Simulation summary

Ru2CuAl3 (P4/mmm) by r²SCAN → resistivity from phonons at 300 K (in the basal plane) 6.472 μΩ cm, resistivity from phonons at 300 K (along c) 12.35 μΩ cm, electrons' mean free path at 300 K 18.66 nm